Computed values

DFT (r2SCAN) run on Zr2MoIn in P4/mmm finished: logarithmic mean energy of the phonons that couple in r2SCAN = 13.8 meV, London penetration depth without defects in r2SCAN = 63 nm, coherence length without defects in r2SCAN = 318 nm, spread of the superconducting gap over the Fermi surface in r2SCAN = 103 %, product of λ and the phonons' mean square energy in r2SCAN = 136 meV²